DFT results

[DFT-HSE06] BaV2TeO8 (space group P21/c), point defect Te(Ba) (remark: From another starting structure this defect rearranged the whole cell, so a lower form exists, its energies are upper limits, and its levels may be wrong): (+2/+4) transition level above the valence band = 1.06 eV, (+2/+4) transition level below the conduction band = 2.82 eV, (+1/+2) double donor level above the valence band = 1.67 eV, (+1/+2) double donor level below the conduction band = 2.21 eV
[DFT-r2SCAN] Fe0.254Pt0.746 (space group Fm-3m), statistically disordered mixed crystal: average magnitude of the local Pt spin moment (atomic spheres) = 0.35 μ_B, average magnitude of the local Fe spin moment (atomic spheres) = 3.41 μ_B
[DFT-r2SCAN] Be0.25Zn0.75SiN2 (space group Pna21), random alloy: formation enthalpy = -1.04 eV/atom
[r2SCAN+U+rVV10] BaNiCl5 (space group Immm): V/N = 24.3 A^3/atom
[DFT-r2SCAN] AgCuIn2S4 (space group I-4), (102) surface, ending in S over AgCuIn2S3, from the bulk band edges: electron affinity = 4.99 eV
[r2SCAN with HSE06 band edges] 2H delafossite cuprous aluminate, Sm substituting for Cu: FWHM at 300 K of the luminescence from hole capture by a centre of charge +1 = 0.43 eV
[DFT-r2SCAN] La3CuO6(110) slab (space group P2/m), terminated by O over O and LaO: surface formation energy = 0.80 J/m2
[r2SCAN with HSE06 band edges] Lu2Ge2O7 (space group P-1), point defect V(O), most favourable growth environment for this defect, position 2i, (x, y, z) = (0.04, 0.9, 0.64) (remark: further charges may be stable): energy of formation for net charge +2 with the electron chemical potential at the VBM = -4.68 eV, energy of formation for net charge +1 with the electron chemical potential at the VBM = -1.22 eV, energy of formation for net charge 0 with the electron chemical potential at the VBM = 1.76 eV
[DFT-HSE06] GaN, Cl interstitial migration, wurtzite, q = -1 (remark: this method missed its lab check): migration energy within the (0 0 1) plane = 1.11 eV
[DFT-HSE06] Mg2SnSe4(100) slab (space group Pnma), terminated by Mg over 2 Se, from the bulk band edges: VBM depth below vacuum = 7.01 eV
[r2SCAN+rVV10 with HSE06 band edges] BaCaMgSbP (space group Cmc21), Sb vacancy, in the growth that favours it most (remark: further charges may be stable): formation energy for EF in the middle of the band gap = 0.86 eV
[r2SCAN+rVV10] SiAs4Se8(100) slab (space group F-43m), terminated by As2Se4 over Si: change in distance of the outermost As atoms from the slab midplane on relaxation = -0.08 Å, change in distance of the outermost Se atoms from the slab midplane on relaxation = 0.01 Å
[r2SCAN+rVV10 with HSE06 band edges] ZnSiSb2 (space group I-42d), point defect V(Si) (remark: further charges may be stable): N_unpaired (q = 0) = 0.00, N_unpaired (q = -3) = 1
[DFT-r2SCAN] Sr2MgAu4Al3(001) slab (space group P-4m2), terminated by Sr over Au: electron work function = 2.06 eV
[PBE0] tetragonal GeO2, F(O)-N(O) complex (remark: F_O–N_O(+4) may not be converged): (+1/+4) transition level above the valence band = 0.54 eV
[r2SCAN with HSE06 band edges] Ba3In2O6 (space group I4/mmm): p-type Fermi-level pinning energy relative to the valence band maximum = 0.45 eV, n-type doping limit (E_CBM − EF) = -0.31 eV
[DFT-r2SCAN] CaZn2 (space group Imma): computed E_gap = 0.00 eV
[DFT-r2SCAN] CrWN2 (space group Amm2), (100) surface, ending in half a plane of N over Cr: electron work function = 5.83 eV
[DFT-r2SCAN] LiNbO3-type ZnTiO3(11-20) slab (space group R3c), terminated by 2 O over O: surface formation energy = 1.36 J/m2
[r2SCAN+rVV10] PdTe2(111) slab (space group Cmce), terminated by Te over Te and 2 Pd: electron work function = 4.88 eV
[DFT-r2SCAN] NiGe2 (space group Cmce), dilute point defect B(Ge): enthalpy of dissolution per solute atom at saturation = 1.65 eV, misfit volume ΔV = -10.5 Å³ per solute atom
[DFT-r2SCAN] Ca2SnO4 (space group Pbam), neutral Ca vacancy, Ca-rich: formation energy = 9.95 eV
[r2SCAN with HSE06 band edges] Y6SeO12 (space group R-3), point defect Nd(Y), equilibrated with the crystal's decomposition phases (remark: further charges may be stable): energy of formation for net charge 0 with the electron chemical potential at the VBM = 0.60 eV
[r2SCAN with HSE06 band edges] CaAl2O(BO3)2 (space group R-3c), point defect Si(Al): ZPL position for hole capture by a center of charge 0 = 5.05 eV, structural relaxation energy after a defect of charge 0 captures a hole = 2.53 eV, mean phonon energy ħω for hole capture at q = 0 = 93 meV, S (Huang–Rhys, lower bound) for h⁺ capture at q = 0 = 27.2, classical barrier for nonradiative hole capture in charge state 0 = 0.63 eV, PL peak position for radiative hole capture by the 0 charge state = 2.52 eV